Simulation summary

Crystal & Case & Functional & Remark & Result \\
\hline
one N atom replacing one O atom in amorphous In-Zn oxide (In:Zn atomic ratio 1:1) & charge -1, as a nitride ion, with N bonded to In at 2.09 Å, In at 2.13 Å, In at 2.14 Å, In at 2.16 Å & r2SCAN meta-GGA & a learned potential made the glass & highest harmonic LVM wavenumber of the defect in a rigid host 650 cm-1; Bader charge of that N -1.50 e \\
F interstitial in 4:1:1 (In:Ga:Zn) amorphous In-Ga-Zn oxide & charge -1, as a fluoride ion, with F bonded to Zn at 2.01 Å, Zn at 2.15 Å, In at 2.26 Å & r2SCAN meta-GGA & a learned potential made the glass & highest harmonic LVM wavenumber of the defect in a rigid host 365 cm-1; Bader charge of that F -0.80 e \\
interstitial Cl in amorphous Ga-Zn oxide (Ga:Zn = 5:1) & charge -1, as a chloride ion, with Cl bonded to Ga at 2.34 Å, Ga at 2.42 Å & r2SCAN meta-GGA & a learned potential made the glass & highest harmonic LVM wavenumber of the defect in a rigid host 292 cm-1; Bader charge of that Cl -0.65 e \\
one N atom replacing one O atom in amorphous In-Ga oxide (In:Ga atomic ratio 3:1) & charge -1, as a nitride ion, with N bonded to In at 2.10 Å, In at 2.12 Å, In at 2.12 Å, In at 2.16 Å & r2SCAN meta-GGA & a learned potential made the glass & highest harmonic LVM wavenumber of the defect in a rigid host 662 cm-1; Bader charge of that N -1.54 e \\
low-density amorphous InGaZnO$_4$ (mass density 4.75 g/cm³) containing an O_i defect & charge -2, as an oxide ion, with O bonded to Ga at 1.75 Å, In at 2.00 Å & r2SCAN meta-GGA & a learned potential made the glass & highest harmonic LVM wavenumber of the defect in a rigid host 802 cm-1; Bader charge of that O -1.27 e \\
fluorine-on-oxygen substitutional defect in Ga$_2$O$_3$ (amorphous) & charge +1, as a fluoride ion, with F bonded to Ga at 1.83 Å, Ga at 2.15 Å & r2SCAN meta-GGA & a learned potential made the glass & highest harmonic LVM wavenumber of the defect in a rigid host 495 cm-1; Bader charge of that F -0.78 e \\
one added water molecule (whole or as two hydroxyls) in amorphous In-Ga-Zn oxide (In:Ga:Zn = 4:2:3) & charge 0, as two hydroxyls, with O bonded to In at 2.21 Å, In at 2.24 Å, Zn at 2.44 Å, and O bonded to In at 2.17 Å, In at 2.21 Å & r2SCAN meta-GGA & a learned potential made the glass & highest harmonic LVM wavenumber of the defect in a rigid host 3674 cm-1; mean Bader atomic charge Q$_B$ of the specified O atoms -1.29 e \\
amorphous indium gallium oxide (In:Ga = 2:1 in atomic ratio) with interstitial chlorine & charge -1, as a chloride ion, with Cl bonded to In at 2.47 Å, Ga at 2.70 Å, In at 2.83 Å & r2SCAN meta-GGA & a learned potential made the glass & highest harmonic LVM wavenumber of the defect in a rigid host 278 cm-1; Bader charge of that Cl -0.67 e \\
F on O's site in amorphous In-Ga-Zn oxide (In:Ga:Zn = 5:1:3) & charge +1, as a fluoride ion, with F bonded to Zn at 2.00 Å, In at 2.19 Å, In at 2.24 Å & r2SCAN meta-GGA & a learned potential made the glass & highest harmonic LVM wavenumber of the defect in a rigid host 398 cm-1; Bader charge of that F -0.79 e \\
O interstitial in 1:4:1 (In:Ga:Zn) amorphous In-Ga-Zn oxide & charge -2, as an oxide ion, with O bonded to Ga at 1.82 Å, Ga at 1.87 Å, In at 2.15 Å & r2SCAN meta-GGA & a learned potential made the glass & highest harmonic LVM wavenumber of the defect in a rigid host 707 cm-1; Bader charge of that O -1.33 e \\
one F atom replacing one O atom in amorphous In-Zn oxide (In:Zn atomic ratio 5:1) & charge -1, as a fluoride ion, with two electrons trapped near it, with F bonded to Zn at 2.03 Å, Zn at 2.18 Å, In at 2.44 Å, In at 2.47 Å & r2SCAN meta-GGA & a learned potential made the glass; the ion has left its site, so it's more like an interstitial near a neutral vacancy; in a larger cell the conduction band may take its electrons & highest harmonic LVM wavenumber of the defect in a rigid host 346 cm-1; Bader charge of that F -0.81 e \\
O interstitial in 1:2:1 (In:Ga:Zn) amorphous In-Ga-Zn oxide & charge -2, as an oxide ion, with O bonded to Ga at 1.93 Å, Zn at 1.96 Å, Ga at 2.01 Å, Zn at 2.13 Å & r2SCAN meta-GGA & a learned potential made the glass & highest harmonic LVM wavenumber of the defect in a rigid host 549 cm-1; Bader charge of that O -1.33 e \\
one F atom replacing one O atom in amorphous In-Zn oxide (In:Zn atomic ratio 1:2) & charge +1, as a fluoride ion, with F bonded to Zn at 2.01 Å, Zn at 2.04 Å, In at 2.12 Å & r2SCAN meta-GGA & a learned potential made the glass & highest harmonic LVM wavenumber of the defect in a rigid host 419 cm-1; Bader charge of that F -0.78 e \\
a-In$_2$O$_3$:F_i & charge -1, as a fluoride ion, with F bonded to In at 2.17 Å, In at 2.26 Å, In at 2.55 Å & r2SCAN meta-GGA & a learned potential made the glass & highest harmonic LVM wavenumber of the defect in a rigid host 343 cm-1; Bader charge of that F -0.80 e \\
interstitial F in amorphous In-Ga-Zn oxide (In:Ga:Zn = 1:3:6) & charge -1, as a fluoride ion, with F bonded to Zn at 2.06 Å, Zn at 2.09 Å, Zn at 2.23 Å & r2SCAN meta-GGA & a learned potential made the glass & highest harmonic LVM wavenumber of the defect in a rigid host 359 cm-1; Bader charge of that F -0.81 e \\
fluorine substituting for oxygen in amorphous indium gallium zinc oxide (In:Ga:Zn = 1:1:2) & charge -1, as a fluoride ion, with two electrons trapped near it, with F bonded to Zn at 2.05 Å, In at 2.13 Å & r2SCAN meta-GGA & a learned potential made the glass; in a larger cell the conduction band may take its electrons & highest harmonic LVM wavenumber of the defect in a rigid host 394 cm-1; Bader charge of that F -0.80 e \\
O interstitial in 2:3:1 (In:Ga:Zn) amorphous In-Ga-Zn oxide & charge -2, as an oxide ion, with O bonded to Zn at 1.88 Å, Zn at 1.89 Å, Ga at 1.94 Å & r2SCAN meta-GGA & a learned potential made the glass & highest harmonic LVM wavenumber of the defect in a rigid host 604 cm-1; Bader charge of that O -1.33 e \\
fluorine substituting for oxygen in amorphous indium gallium zinc oxide (In:Ga:Zn = 3:1:1) & charge -1, as a fluoride ion, with two electrons trapped near it, with F bonded to Ga at 1.86 Å, In at 2.13 Å & r2SCAN meta-GGA & a learned potential made the glass & highest harmonic LVM wavenumber of the defect in a rigid host 493 cm-1; Bader charge of that F -0.78 e \\
one N atom replacing one O atom in amorphous In-Zn oxide (In:Zn atomic ratio 2:1) & charge -1, as a nitride ion, with N bonded to In at 2.10 Å, In at 2.12 Å, In at 2.13 Å, In at 2.16 Å & r2SCAN meta-GGA & a learned potential made the glass; in a larger cell the conduction band may take its electrons & highest harmonic LVM wavenumber of the defect in a rigid host 672 cm-1; Bader charge of that N -1.51 e \\
amorphous indium gallium oxide (In:Ga = 1:5 in atomic ratio) with interstitial oxygen & charge -2, as an oxide ion, with O bonded to Ga at 1.84 Å, In at 2.06 Å, In at 2.08 Å & r2SCAN meta-GGA & a learned potential made the glass & highest harmonic LVM wavenumber of the defect in a rigid host 699 cm-1; Bader charge of that O -1.28 e \\
amorphous indium gallium oxide (In:Ga = 1:1 in atomic ratio) with interstitial chlorine & charge -1, as a chloride ion, with Cl bonded to In at 2.59 Å, In at 2.60 Å, In at 2.78 Å & r2SCAN meta-GGA & a learned potential made the glass & highest harmonic LVM wavenumber of the defect in a rigid host 273 cm-1; Bader charge of that Cl -0.69 e \\
F interstitial in 3:2:1 (In:Ga:Zn) amorphous In-Ga-Zn oxide & charge -1, as a fluoride ion, with F bonded to In at 2.17 Å, In at 2.17 Å & r2SCAN meta-GGA & a learned potential made the glass & highest harmonic LVM wavenumber of the defect in a rigid host 415 cm-1; Bader charge of that F -0.81 e \\
F interstitial in 5:1:6 (In:Ga:Zn) amorphous In-Ga-Zn oxide & charge -1, as a fluoride ion, with F bonded to Ga at 1.98 Å, Zn at 2.30 Å & r2SCAN meta-GGA & a learned potential made the glass & highest harmonic LVM wavenumber of the defect in a rigid host 326 cm-1; Bader charge of that F -0.81 e \\
Cl on O's site in amorphous In-Zn oxide (In:Zn = 1:5) & charge +1, as a chloride ion, with Cl bonded to Zn at 2.37 Å, Zn at 2.42 Å, Zn at 2.42 Å, Zn at 2.51 Å, Zn at 2.84 Å & r2SCAN meta-GGA & a learned potential made the glass & highest harmonic LVM wavenumber of the defect in a rigid host 267 cm-1; Bader charge of that Cl -0.65 e \\
interstitial H2O (molecular or as 2 OH) in a-In-Ga-Zn-O with In:Ga:Zn = 2:1:3 & charge 0, as two hydroxyls, with O bonded to Ga at 2.02 Å, In at 2.12 Å, and O bonded to Ga at 1.89 Å, Zn at 2.06 Å, In at 2.43 Å & r2SCAN meta-GGA & a learned potential made the glass & highest harmonic LVM wavenumber of the defect in a rigid host 2992 cm-1; mean Bader atomic charge Q$_B$ of the specified O atoms -1.33 e \\
one F atom replacing one O atom in amorphous In-Zn oxide (In:Zn atomic ratio 1:3) & charge -1, as a fluoride ion, with two electrons trapped near it, with F bonded to Zn at 1.99 Å, Zn at 2.07 Å, Zn at 2.35 Å & r2SCAN meta-GGA & a learned potential made the glass; in a larger cell the conduction band may take its electrons & highest harmonic LVM wavenumber of the defect in a rigid host 356 cm-1; Bader charge of that F -0.80 e \\
amorphous gallium zinc oxide (Ga:Zn = 1:1 in atomic ratio) with interstitial chlorine & charge -1, as a chloride ion, with Cl bonded to Zn at 2.49 Å, Zn at 2.54 Å, Zn at 2.54 Å, Zn at 2.66 Å & r2SCAN meta-GGA & a learned potential made the glass & highest harmonic LVM wavenumber of the defect in a rigid host 238 cm-1; Bader charge of that Cl -0.67 e \\
Cl on O's site in amorphous Ga-Zn oxide (Ga:Zn = 1:5) & charge -1, as a chloride ion, with two electrons trapped near it, with Cl bonded to Zn at 2.35 Å, Zn at 2.41 Å & r2SCAN meta-GGA & a learned potential made the glass; the ion has left its site, so it's more like an interstitial near a neutral vacancy & highest harmonic LVM wavenumber of the defect in a rigid host 277 cm-1; Bader charge of that Cl -0.69 e \\
chlorine substituting for oxygen in amorphous indium gallium zinc oxide (In:Ga:Zn = 1:1:4) & charge -1, as a chloride ion, with two electrons trapped near it, with Cl bonded to Zn at 2.39 Å, Zn at 2.52 Å, Zn at 2.52 Å & r2SCAN meta-GGA & a learned potential made the glass; in a larger cell the conduction band may take its electrons & highest harmonic LVM wavenumber of the defect in a rigid host 209 cm-1; Bader charge of that Cl -0.69 e \\
Cl interstitial in 2:2:1 (In:Ga:Zn) amorphous In-Ga-Zn oxide & charge -1, as a chloride ion, with Cl bonded to Ga at 2.48 Å, In at 2.61 Å, In at 2.95 Å & r2SCAN meta-GGA & a learned potential made the glass & highest harmonic LVM wavenumber of the defect in a rigid host 247 cm-1; Bader charge of that Cl -0.67 e \\
amorphous gallium zinc oxide (Ga:Zn = 2:1 in atomic ratio) with interstitial fluorine & charge -1, as a fluoride ion, with F bonded to Zn at 1.98 Å, Ga at 2.21 Å, Ga at 2.24 Å & r2SCAN meta-GGA & a learned potential made the glass & highest harmonic LVM wavenumber of the defect in a rigid host 420 cm-1; Bader charge of that F -0.81 e \\
O interstitial in 10:1:1 (In:Ga:Zn) amorphous In-Ga-Zn oxide & charge -2, as an oxide ion, with O bonded to Ga at 1.93 Å, In at 2.06 Å, In at 2.09 Å & r2SCAN meta-GGA & a learned potential made the glass & highest harmonic LVM wavenumber of the defect in a rigid host 631 cm-1; Bader charge of that O -1.33 e \\